{"formula": "β-Si₃N₄(0001) with mixed NH₂ (6.0 per nm²) and NH (6.0 per nm²) termination", "case": "reaction N-H* + AlMe2Cl → N-AlMeCl* + CH4 (first ligand exchange), 1.50 nm² cell", "xc": "r²SCAN+rVV10", "H-C distance at the transition state (a bond that the reaction forms) [Å]": 1.43, "Al-N distance at the transition state (a bond that the reaction forms) [Å]": 1.87, "N-H distance at the transition state (a bond that the reaction breaks) [Å]": 1.36, "Al-C distance at the transition state (a bond that the reaction breaks) [Å]": 2.15, "lower bound on the transition state's imaginary frequency [cm-1]": 1385}
{"formula": "F adatom on free-standing penta-PdS₂ monolayer", "xc": "r²SCAN+rVV10", "remark": "not checked against measurements", "formation energy when neutral (from F2 gas) [eV]": -1.11}
{"formula": "tBuCOOH adsorbed on amorphous SiO2 with 4.1 Si-CH3 per nm²", "case": "coverage 0.69 per nm², intact", "xc": "r²SCAN+rVV10", "remark": "one small patch, and a learned potential made the glass; at best metastable, as a reacted form is lower in r2SCAN+rVV10", "deformation energy of the surface [eV]": 0.03, "deformation energy of the adsorbate [eV]": 0.04, "interaction energy of the deformed adsorbate and surface [eV]": -0.67, "nonlocal dispersion term of the adsorption energy [eV]": -0.26}
{"formula": "aqueous-phase [CdCl₂(H₂O)₄]", "case": "octahedral, singlet", "xc": "B3LYP-D4/C-PCM with 12 explicit outer waters", "mean bond length from Cd to Cl [Å]": 2.648, "mean bond length from Cd to water [Å]": 2.388, "number of hydrogen bonds donated to the outer waters": 8, "number of hydrogen bonds accepted from the outer waters": 8}
{"formula": "O_i in a-InGaZnO₄", "case": "at a site where it rests at charge 0 as a peroxide ion, with O bonded to Ga at 1.86 Å, Ga at 2.25 Å, and O bonded to Zn at 1.92 Å", "xc": "HSE06 (relaxed in HSE06)", "remark": "a learned potential made the glass; not checked against measurements, and a related check on crystals missed; one site in one model; includes a lasting rearrangement of the glass", "transition level below conduction band (0/-1) [eV]": 1.25, "transition level below conduction band (-1/-2) [eV]": 1.36, "transition level above valence band (0/-2) [eV]": 1.21, "transition level above valence band (0/-1) [eV]": 1.27, "transition level above valence band (-1/-2) [eV]": 1.15}
{"formula": "P at the Σ13 symmetric tilt grain boundary of bcc Mo with boundary plane (510) and tilt axis [001]", "case": "substituting on the most open Mo site, one solute atom per 0.76 nm²", "xc": "DFT-r2SCAN", "remark": "this method missed its lab check", "segregation energy from a substitutional site in bulk Mo (negative if bound) [eV]": 0.41}
{"formula": "tetragonal Al3 Ru2", "sg": "I4/mmm", "case": "oxygen atoms inserted at random interstitial positions, 3.0 per 100 lattice sites", "xc": "r²SCAN on PBEsol geometries", "density of states at the Fermi level [states/(eV atom)]": 0.24}
{"formula": "S substituting for Si at the coincidence interface of Pnma NiSi(010) with Ta-terminated WC-type TaN(0001)", "case": "one solute atom per 1.42 nm², matched at 5:19 surface cells, rotated by 7.4°, TaN strained by 3.5% and -3%", "xc": "RPBE", "remark": "the same calculation in r2SCAN missed its lab check; an idealized interface, with no sites tried inside the TaN; the fracture surfaces are metastable; the conductor would break within itself first", "Rice-Wang change in the work of separation per solute atom (negative if embrittling) (solute on the NiSi fracture surface) [eV]": -1.83}
{"formula": "Se-site vacancy in a freestanding monolayer of the 1T polytype of SnSe₂", "xc": "DFT-HSE06", "remark": "such values missed their lab check", "transition level above valence band (+2/+1) [eV]": 0.57, "transition level below conduction band (+2/+1) [eV]": 0.95, "transition level relative to the vacuum level (+2/+1) [eV]": -6.01, "transition level above valence band (+1/0) [eV]": 0.84, "transition level below conduction band (+1/0) [eV]": 0.68, "transition level relative to the vacuum level (+1/0) [eV]": -5.74}
{"formula": "gas-phase O⁺ formation via e⁻ + LaO → La + O⁺ + 2e⁻", "xc": "ωB97M-V//ωB97X-D3(BJ)", "remark": "not checked against measurements; includes a large, rough spin-orbit shift; an atom's spin-orbit lowering may be too small", "thermochemical threshold energy at 0 K [eV]": 21.50}
{"formula": "RuO₃(OH)* → RuO₃* + OH* on Ru(101̄1)", "xc": "RPBE//rev-vdW-DF2", "remark": "a bond is so stretched that an adsorbate may be little more than its pieces", "activation barrier from the adsorbed reactant [eV]": 0.39}
{"formula": "gas-phase dissociation V(NMe2)4 → V(NMe2)3 + NMe2", "xc": "B2GP-PLYP-D3(BJ)//ωB97X-D3(BJ)", "remark": "not checked against measurements", "bond dissociation energy at 0 K [eV]": 3.34}